Calculated properties

According to r2SCAN+rVV10, SrSn(010) on top of indium antimonide (110) (remark: this method failed a lab check: work of separation) has a work of separation (WoS) of 0.70 J/m^2.

At the r2SCAN+rVV10 level, Pnna GeAsSe(001) on Fm-3m SrTe(100) shows a work of separation (WoS) of 0.28 J/m^2, a shortest film–substrate distance of 3.40 angstrom and an interface dipole of 0.31 eV.

At the r2SCAN+rVV10 level, the spinel-structured zinc aluminate (001)–zinc(0001) interface (remark: this method failed a lab check: a work of adhesion's change between two substrates) shows an interfacial cleavage energy of 0.52 J/m^2, a work of adhesion (limited to the metal's work of cohesion) of 0.52 J/m^2 and a Young's contact angle of 95 deg.

According to r2SCAN+rVV10, Mo2GaC(0001) on top of zirconium trisulfide (001) (remark: this method failed a lab check: work of separation) has a work of separation (WoS) of 2.69 J/m^2.

According to r2SCAN+rVV10, CdZnTe2(100) [zincblende (110)] on top of copper gallium diselenide (110) has a work of separation (WoS) of 0.31 J/m^2, a shortest film–substrate distance of 2.68 angstrom and an interface dipole of -0.37 eV.

At the r2SCAN+rVV10 level, silicon carbide (111)B [F-43m] on top of hexagonal molybdenum ditelluride (0001) shows a work of separation (WoS) of 0.69 J/m^2, a shortest film–substrate distance of 2.64 angstrom and an interface dipole of 0.66 eV.

According to r2SCAN+rVV10, P42/mnm TaO2(101) on F-43m ScPtSb(110) (remark: this method failed a lab check: work of separation) has a work of separation (WoS) of 1.49 J/m^2.

According to r2SCAN+rVV10, P63/mmc Zr3Al3C5(0001) on Fm-3m Rb2SnCl6(111) (remark: this method failed a lab check: work of separation) has a work of separation (WoS) of 1.78 J/m^2.

According to r2SCAN+rVV10, silicon carbide (111)B [F-43m] on top of Ba3Nb2O8(0001) has a work of separation (WoS) of 1.96 J/m^2 and a shortest film–substrate distance of 1.64 angstrom.

At the r2SCAN+rVV10 level, I4/m Zr5Te4(110) on P-3m1 Ta2C(01-11) shows a work of separation (WoS) of 1.84 J/m^2, a shortest film–substrate distance of 2.37 angstrom and a CPD of -0.95 eV.

At the r2SCAN+rVV10 level, P63/mmc Hf(10-10) on P2/c MgWO4(010) (remark: this method failed a lab check: work of separation) shows a work of separation (WoS) of 2.15 J/m^2.

At the r2SCAN+rVV10 level, silicon carbide (110) [F-43m] on top of gallium phosphide (110) shows a work of separation (WoS) of 2.34 J/m^2, a shortest film–substrate distance of 1.91 angstrom and an interface dipole of 0.20 eV.

At the r2SCAN+rVV10 level, the bismite-structured bismuth oxide (−101)–palladium(111) interface (remark: this method failed a lab check: a work of adhesion's change between two substrates) shows an interfacial cleavage energy of 1.21 J/m^2, a work of adhesion (limited to the metal's work of cohesion) of 1.21 J/m^2 and a Young's contact angle of 111 deg.

At the r2SCAN+rVV10 level, tantalum nitride (10-10) [P-62m] on top of lanthanum scandate (001) (remark: this method failed a lab check: work of separation) shows a work of separation (WoS) of 2.20 J/m^2.

At the r2SCAN+rVV10 level, palladium(100) on top of strontium titanate (100) (remark: this method failed a lab check: work of separation) shows a work of separation (WoS) of 1.87 J/m^2.

At the r2SCAN+rVV10 level, ZrMo2(100) on top of calcium iodide (0001) (remark: this method failed a lab check: work of separation) shows a work of separation (WoS) of 0.59 J/m^2.